Calculated properties

| Crystal | Symmetry | Case | Theory | Remark | Result |
|---|---|---|---|---|---|
| the gas-phase protolysis MoHCp2F + HF → MoCp2F2 + H2 | - | - | transition-state theory with Eckart tunneling on ωB97M-V//ωB97X-D3(BJ) | this method missed its lab check on rates | log10 of the per-collision reaction probability at 100 °C in the high-pressure limit -27.5; log10 of the per-collision reaction probability at 200 °C in the high-pressure limit -22.4; log10 of the per-collision reaction probability at 300 °C in the high-pressure limit -19.0; log10 of the per-collision reaction probability at 400 °C in the high-pressure limit -16.7 |
| β-ZrF$_4$(100) decorated with a single ZrF$_4$ unit | - | reaction ZrH2* + 2 F* → ZrH2F2(g) at the added Zr atom (originally bonded to 6 F), A = 1.54 nm² per surface cell | r2SCAN+rVV10 | not checked against measurements | etch product desorption energy 2.58 eV |
| β-silicon nitride | P6$_3$/m, hexagonal | Hf at the Si position complexed with the O interstitial ($\mathrm{Hf_{Si}}$–$\mathrm{O_{i}}$), charge state -2 | DFT-r2SCAN | such values missed their lab check | N 1s E$_B$(defective) − E$_B$(pristine) in the initial-state picture for an atom 2.1 Å from the defect centre -1.77 eV; initial-state E$_B$(defective) − E$_B$(pristine) for N 1s, averaged over 2 atoms 2.3 Å from the defect center -1.67 eV; Si 2p E$_B$(defective) − E$_B$(pristine) in the initial-state picture for an atom 2.4 Å from the defect centre -1.20 eV; N 1s E$_B$(defective) − E$_B$(pristine) in the initial-state picture for an atom 2.6 Å from the defect centre -0.52 eV; initial-state E$_B$(defective) − E$_B$(pristine) for Si 2p, averaged over 2 atoms 2.8 Å from the defect center -1.04 eV; initial-state E$_B$(defective) − E$_B$(pristine) for Si 2p, averaged over 2 atoms 3.0 Å from the defect center -0.88 eV |
| SiHCl$_3$(ads) → SiHCl$_2$(ads) + Cl(ads) on NbSi$_2$(10-12) (Si termination, Br precoverage 6.5 nm⁻²) | - | lateral cell area: 1.53 nm² | RPBE//rev-vdW-DF2 | the surface itself rearranges; the layer rearranges into a higher form than its reference, and a lower one may exist; the clean surface's value is doubtful; it binds differently on the clean surface | transition-state energy relative to that on the clean surface, both referenced to the gas phase 3.43 eV |
| AlSb (F-43m) with Si on 3.12% of the Al sites (5.4×10²⁰ cm⁻³) | - | periodic array of neutral dopants, at the undoped r2SCAN+rVV10 lattice, no spin-orbit coupling | LAK on r2SCAN geometries | not checked against measurements; its carriers are neither clearly free nor bound | computed center of gravity of the majority-spin in-gap impurity band relative to the valence-band maximum 1.55 eV; computed E$_{bottom}$(in-gap impurity band, majority spin) − E$_V$ 1.19 eV; computed in-gap IB maximum, E$_{max}$ − E$_v$ (majority spin) 1.68 eV; occupied fraction of the impurity-derived majority-spin gap states 68 %; fraction of the majority-spin in-gap impurity band localized on Si 18 %; projection of the spin-up (majority) in-gap impurity band onto the atoms adjacent to Si 43 % |
| Ga adatom on Cu(110) | - | - | transition-state theory on PBEsol with r2SCAN+rVV10's prefactor | the same calculation in r2SCAN+rVV10 missed its lab check on barriers | adatom hop rate per path along the second-easiest diffusion direction at 25 °C 0.0028 s⁻¹; adatom hop rate per path along the second-easiest diffusion direction at 100 °C 3.1 s⁻¹; adatom hop rate per path along the second-easiest diffusion direction at 250 °C 9000 s⁻¹; adatom hop rate per path along the second-easiest diffusion direction at 400 °C 750000 s⁻¹ |
| baddeleyite-type hafnia | - | Ca at the Hf position complexed with Si at the Hf position (CaHf–SiHf), charge -1, spin 1/2, about C1 symmetry, nucleus: Si with 5 O at 1.67 to 1.84 Å, part of the defect, 1.73 Å from the atom with the most spin | r2SCAN on HSE06 geometries | this charge is never the stable one | N↑ − N↓ in the atom's Voronoi cell -0.004 electrons |
| amorphous multicomponent oxide with In, Ga and Zn cations in a mole ratio of 2:3:1 | - | O atom (bonded to 1 In and 2 Ga; 3.87 Å from the defect) at interstitial H (charge -1; as H on metal; nearest metals In at 1.9 Å, In at 1.9 Å, In at 2.8 Å, Ga at 3.0 Å and Ga at 3.1 Å) | LAK on r2SCAN geometries | such values missed their lab check; a learned potential made the glass; usually not the lowest form at this charge; includes a lasting rearrangement of the glass; the sign means little, as η is near 1 | C_Q(¹⁷O) 2.73 MHz |
| hydroxylated β-Ga2O3(010), with 5.8 terminal OH and 5.8 bridging OH per nm² | - | reaction O-H* + WF6 → O-WF5* + HF (first ligand exchange), 1.37 nm² cell | r2SCAN+rVV10 | this method missed its lab check on barriers; a higher saddle may lie on the way; a lower path may exist; a more strongly bound state lies off this path | E$_a$ (relative to the adsorbed state) 0.61 eV |
| amorphous oxide of In and Ga in the atomic ratio 1:2 | - | O atom (bonded to 2 In and 1 Ga; 2.58 Å from the defect) at an O vacancy (charge +2; the missing O was bonded to 2 In and 1 Ga; nearest metals In at 2.1 Å, Ga at 2.2 Å, In at 2.5 Å, In at 2.9 Å and In at 3.1 Å) | LAK on r2SCAN geometries | such values missed their lab check; a learned potential made the glass; includes a lasting rearrangement of the glass | C_Q(¹⁷O) 4.36 MHz |
| alpha-aluminum oxide | - | La at the Al position (LaAl), lowest formation energy configuration for each q | DFT-HSE06 | the supercell may bias an open shell's anisotropy; not checked against measurements | formation energy change ΔE$_{form}$ at the VBM for defect charge +1 and a -1.5% hydrostatic change in cell volume 452 meV; formation energy change ΔE$_{form}$ at the VBM for defect charge +1 and a +1.5% hydrostatic change in cell volume -444 meV; change in defect formation energy at -2% biaxial strain in the (001) plane for charge state +1, with the Fermi level at the VBM 1228 meV; change in defect formation energy at +2% biaxial strain in the (001) plane for charge state +1, with the Fermi level at the VBM -948 meV; E$_{form}$(ε = -1%) − E$_{form}$(ε = 0), uniaxial σ ∥ [100], q = +1, E$_F$ = E$_V$, lowest-energy orientation 187 meV; E$_{form}$(ε = +1%) − E$_{form}$(ε = 0), uniaxial σ ∥ [100], q = +1, E$_F$ = E$_V$, lowest-energy orientation -202 meV |
| zinc-blende indium(III) phosphide | - | B at the In position complexed with the H interstitial ($\mathrm{B_{In}}$–$\mathrm{H_{i}}$), charge 0, spin 1/2, about C3v symmetry, nucleus: B with 1 H at 1.27 Å and 3 P at 2.04 Å, part of the defect, 3.21 Å from the atom with the most spin | DFT-HSE06 | this charge is never the stable one; in a test radical the isotropic part was over 25% off the all-electron value | A(¹¹B) principal value (smallest in magnitude) 88.4 MHz; boron-11 HFC principal value (second largest in magnitude) 88.4 MHz; ¹¹B hyperfine tensor eigenvalue of largest magnitude 131 MHz; core polarisation term of the ¹¹B isotropic HFCC -16.2 MHz |
| hexagonal La$_2$O$_3$(0001), originally bare, after O-to-F substitution of 0.8 O per nm² at 2 F per replaced O | - | A = 1.20 nm² per surface cell | r2SCAN+rVV10 | from a provisional projection | avg. ICOHP (La–O back bonds, intact), before modification, surface La binding 1 added F -3.12 eV; final-state average ICOHP of the unbroken back bonds to O of surface La atoms having 1 added F neighbors -3.18 eV |
| the aqueous cleavage of the Si-Si bond of SiHF-Si on an edge of a ten-atom cage cut from silicon and capped with H, as on a (100) face (a cluster model of silicon) by OH⁻ with N(CH3)4⁺ | - | 3 further explicit waters, etchant at 1 mol/L, its parts already together, associative path | ωB97M-V/SMD//B3LYP-D4 | this method missed its lab check; rough, as its top isn't a saddle | Δ‡G at 25 °C (greatest increase from the reactants or any preceding local minimum) 23.9 kJ/mol; log10 of the reaction rate per bond in 1/s from the Eyring equation at 25 °C with the preassociated etchant complex at 1 M 8.6 |
| clean ZrN(100) surface after uptake of 4.8 Cl atoms/nm² | - | A = 0.84 nm² per surface cell | r2SCAN+rVV10 | - | back-bond scission count per cell 0 |
| cubic zinc-blende Al$_{0.75}$Sc$_{0.25}$N with 4.17% of the cations substituted by Ca and 4.17% by Si | - | no applied stress, one SQS realization with cell contents Al$_{32}$Sc$_{12}$Si$_2$Ca$_2$N$_{48}$ | r2SCAN+rVV10 | - | ECN(Al) 4.0; d$_{mean}$(Al), bond length 1.911 Å; ECN(Sc) 3.9; d$_{mean}$(Sc), bond length 2.060 Å; ECN(Ca) 4.0; d$_{mean}$(Ca), bond length 2.225 Å |
| acac adlayer on mixed Al/Ru-terminated RuAl(110) | - | 1.77 nm² cell, acac: acetylacetonate | RPBE//rev-vdW-DF2 | not checked against measurements; a forced packing, past saturation | average formation energy ΔE$_{form}$ per adsorbed species at 3.9 adsorbates/nm², with gaseous CH$_4$, H$_2$O and H$_2$ as references 7.45 eV |
| MoSSe bilayer undergoing AbA BcB → AbA CaC interlayer sliding, layers Se-Mo-S (lower) and S-Mo-Se (upper) counted from the bottom | - | under a normal load of 1 GPa, stacking sequence read from the bottom, uppercase = anion | optB86b-vdW | not checked against measurements; sensitive to the choice of valence shells | γ$_{DW}$ (shear, Frenkel-Kontorova) 1.108 eV/nm; formation energy of a tensile domain wall within the FK model 1.778 eV/nm; domain wall (DW) width (tensile type, Frenkel-Kontorova estimate) 5.17 nm |
| an extra H atom in amorphous W2C | - | in one cell, at the most stable site, with nearby atoms W 2.04, W 2.05, W 2.12, W 2.12, W 2.18 Å away | DFT-r2SCAN | a learned potential made the glass | H vibrational frequency (frozen host, lowest of three modes) 694 1/cm; H vibrational frequency (host atoms fixed, middle of three modes) 817 1/cm; H vibrational frequency (frozen host, highest of three modes) 861 1/cm |
| CH2C(O)CCO adsorbed on Ir(211) precovered with 3.7 O per nm² | - | 1.09 nm² cell | rev-vdW-DF2 | - | net adsorbate charge (Bader partitioning of the electron density) -0.65 e; ΔΦ$_{ads}$ -0.13 eV; harmonic ν$_{max}$ of the adsorbate 3115 1/cm |
| amorphous Al$_2$O$_3$ on an amorphous In$_3$GaZn$_2$O$_8$ substrate | - | In atom (bonded to 6 O at 1.99 to 2.46 Å; 3.6 Å from the defect's centre; 6.6 Å into the amorphous In3GaZn2O8 from the other interface) at an O vacancy (charge +2; 6.8 Å into the amorphous In3GaZn2O8 from the interface) in a stack | r2SCAN ΔSCF on HSE06 geometries | atoms' shifts narrowly missed their lab check; one small model of the interface; includes a wider rearrangement of the stack; an unsure alignment | XPS binding-energy shift of In 3d from the same atom's defect-free value 0.16 eV |
| aqueous [Fe(C10H12N2O8)(OH)]²⁻ | - | pentagonal bipyramidal, sextet, ligand bound by 2 amine N and 4 carboxyl O; ligand, in any protonation state: ethylenediaminetetraacetate | ωB97M-V/SMD//B3LYP-D4 with 12 explicit outer waters | - | total IAO charge on the outer water molecules -0.57 e |
| interstitial silicon near the interface of SiO$_2$ on Si$_3$N$_4$ | - | 6.6 Å into the amorphous Si3N4 from interface 2, bonded to 4 N at charge +4, bonded to 1 H + 2 N + 1 Si at charge -2, Fermi level at the VBM of amorphous Si3N4, against Si | DFT-HSE06 | one site in one model; includes a wider rearrangement of the stack; the defect moves or rebonds away from this site; not converged with the cell's size; its depth differs with its charge; not checked against measurements | formation energy of the defect with charge q = -2 6.81 eV |
| Co_6/α-cristobalite SiO$_2$(101), Cl coverage 4.9 per nm² | - | best structure from the search, no reaction with the substrate | r2SCAN+rVV10 | this method missed its lab check; rests on an intact structure that is metastable against reacting with the surface; the reference is hcp Co, though this method puts fcc lower | E$_{form}$ per atom (vs. bulk metal) 2.34 eV |